Computed values

When a Σ = 19 (331) boundary in rhodium modeled in a cell 2 times the base size with silicon occupying interstice 2, boron occupying interstice 3, boron substituting for the large-volume boundary atom and silicon for the small-volume one is calculated with r²SCAN, the energy of segregation per defect is -0.445 eV, the grain boundary formation energy is 0.355 J m-2, the grain boundary excess volume is 1.46 angstrom and the specific grain boundary resistance is 0.8767 fΩ m².
When O/Mo/Tc/Mo(110) at -3% strain is calculated with HSE06 (our DFT code), the oxygen adsorption energy (θ = 1/4 ML) is -4.09 eV, the incremental adsorption energy of O from 1/4 to 1/2 ML coverage is -3.76 eV and the adsorbate-induced work function change at 1/4 ML is -0.01 eV.
When a Σ11(113) grain boundary in Cu with C for its roomy atom and C for its tight atom, in a 4-fold cell is calculated with PET-MAD (a learned potential), the energy of segregation per defect is 0.558 eV, the grain boundary formation energy is 0.765 J m-2 and the grain boundary excess volume is 0.572 angstrom.
When a Σ7(123) grain boundary in Cu with a vacancy at the loose site in a 2-fold supercell is calculated with PET-MAD (a learned potential), the energy of segregation per defect is -0.919 eV, the grain boundary formation energy is 1.02 J m-2 and the grain boundary excess volume is 0.297 angstrom.
We ran PET-MAD (a learned potential, unrelaxed) on B_Ge in the film at the a-Ti0.50Ge0.50/Ge interface (sample 1, site 6, neighbors: 7 Ti, 1 Ge) and found that its impurity segregation energy from the bulk is -0.415 eV.
We ran LDA (CP2K, unrelaxed, basis: double-ζ polarised) on a 2-fold supercell of the Σ5(310) GB in Cu containing S at interstitial position 1 and found that its specific grain boundary resistance is 0.41 fΩ m².
We ran r2SCAN (our DFT code, on a learned potential's structure) on a Σ11(113) grain boundary in Ir with Si for its tight atom and found that its specific grain boundary resistance is 1.083 fΩ m².
When H3CH2Si-NHSiH3 bond activation by insertion of AlCl is calculated with CCSD(T) (PySCF, jul-cc-pV(D+d)Z), the prereactive complex binding energy is 26.74 kJ/mol, the ΔE‡ for insertion is 77.61 kJ/mol and the overall reaction energy is -98.26 kJ/mol.
When Ga hopping along Si³⁺-Si³⁺-S(for O) at a Si(001)/SiO2 interface, model B (entry 1: Si-Si 2.26 Å, Si-O-Si 123°) is calculated with PET-MAD (a learned potential), the hop reaction energy (EFS − EIS) is -0.598 eV and the hopping barrier is 0.349 eV.
We ran PET-MAD (a learned potential) on B hopping along O-Si⁴⁺-O in amorphous SiO2 with an oxygen vacancy (around 14: Si-O-Si 120° and 162°) and found that its hop reaction energy (EFS − EIS) is -1.45 eV and its hopping barrier is 1.55 eV.
When the insertion of CF(OCH3) into H3Si-SbH2 is calculated with OrbMol (a learned potential, on PBE0 structures), the prereactive complex binding energy is 12.37 kJ/mol, the ΔE‡ for insertion is 48.63 kJ/mol and the overall reaction energy is -120.34 kJ/mol.
When the Σ17(410) CSL boundary of Mo is calculated with r²SCAN, the grain boundary formation energy is 2.16 J m-2, the grain boundary excess volume is 0.252 angstrom and the specific grain boundary resistance is 0.7936 fΩ m².
When the silicon diffusion step along Si³⁺–O–Si⁴⁺ at a +2.0% strained SiO2/Si(110) interface (model D, crossing no. 3, Si–O–Si bond angle of 125°) is calculated with PET-MAD (a learned potential), the hop reaction energy (EFS − EIS) is 0.536 eV and the hopping barrier is 1.35 eV.
We ran OrbMol (a learned potential, on PBE0 structures) on attack on F2(HO)Si–OSiH3 by two HF molecules and found that its energy barrier is 0.134 eV and its energy of products relative to reactants is -0.089 eV.
When Cu Σ7(123) GB + O_i (site 1) is calculated with r²SCAN, the energy of segregation per defect is -0.881 eV, the grain boundary formation energy is 0.373 J m-2, the grain boundary excess volume is 0.561 angstrom and the specific grain boundary resistance is 0.7791 fΩ m².
When oxygen on a monolayer of Pd on Ir on Pd(111) at -3% strain is calculated with r2SCAN (our DFT code, free layers: 2, k points: 12, layers: 4), the oxygen adsorption energy (θ = 1/4 ML) is -1.30 eV, the incremental adsorption energy of O from 1/4 to 1/2 ML coverage is -0.481 eV, the differential O adsorption energy from 1/2 to 1 ML is 0.844 eV, the adsorbate-induced work function change at 1/4 ML is 0.89 eV and the O–surface stretching frequency at 1/4 ML is 494 cm^-1.